First-principles data

formula  method  remark  electron barrier height [eV]  hole barrier height [eV]
film of HfN on Si(111)  r2SCAN with HSE06 band edges  this method failed a lab check: a barrier's change between two nitrides or other such compounds on Si or Ge  0.862  0.257